DFT (LDA) predicts that Li2NaInCl6 (R3, #146) (remark: doubtful: it includes the strain energy of another functional's geometry) has a formation energy of -1.72 eV/atom.
vdW-DF predicts that HgTlAs3O6 (R3, #146) has a formation energy of -1.01 eV/atom.
DFT-r2SCAN gives Na4GaI5 (C2/m, #12) a formation energy of -1.36 eV/atom.
DFT-PBEsol predicts that TiSn3S7Se (R3m) has a formation energy of -0.61 eV/atom.
DFT (LDA) predicts that B4PNSb2 (R3m) has a formation energy of 0.41 eV/atom.
DFT-HSE06 gives WMoNi2 (Pm, #6) (remark: doubtful: it includes the strain energy of another functional's geometry) a formation energy of 0.14 eV/atom.
DFT-HSE06 predicts that FrCdI2Cl (P4/mmm, #123) has a formation energy of -1.27 eV/atom.
AM05 predicts that AuCu6Si (P-6m2) has a formation energy of -0.07 eV/atom.
MACE-MPA-0 (machine-learned potential) gives MoW2Rh5 (Amm2, #38) a formation energy of -0.22 eV/atom.
DFT-r2SCAN gives NbTiSi4 (Amm2, #38) a formation energy of -0.48 eV/atom.
DFT-r2SCAN gives CdAlSbSe (R3m) a formation energy of -0.55 eV/atom.
PET-MAD-S 1.6 (machine-learned potential) gives Pb3CdS4 (R-3m, #166) a formation energy of -0.71 eV/atom.
DFT-PBEsol predicts that Cs4ZnSb2 (R-3m, #166) has a formation energy of -0.44 eV/atom.
PET-MAD-S 1.6 (machine-learned potential) gives Pb5SnTe6 (C2/m, #12) a formation energy of -0.48 eV/atom.
BEEF-vdW predicts that NaBeAs (P63/mmc, #194) has a formation energy of -0.38 eV/atom.
LAK predicts that GaAlBSb3 (Imm2) has a formation energy of 0.08 eV/atom.
DFT-PBEsol predicts that TaW4Ru (P-3m1) has a formation energy of 0.01 eV/atom.
DFT-r2SCAN gives wolframite-type scandium niobate (P2/c, #13) a formation energy of -3.41 eV/atom.
r2SCAN+D4+SOC gives Zn3BiClI2 (Pm) a formation energy of -0.57 eV/atom.
r2SCAN+D3(BJ)-ATM gives RbScTeSe (P1, #1) a formation energy of -1.67 eV/atom.
DFT-r2SCAN predicts that Zr2ZnGe (P4/mmm) has a formation energy of -0.40 eV/atom.
MS-B86bl gives ZrCoNiZn (F-43m, #216) a formation energy of -0.31 eV/atom.
vdW-DF3-opt1 predicts that Ti3MoSi2 (Fmm2, #42) has a formation energy of -0.64 eV/atom.
DFT-PBEsol gives RuGe2 (I4/mcm, #140) a formation energy of -0.20 eV/atom.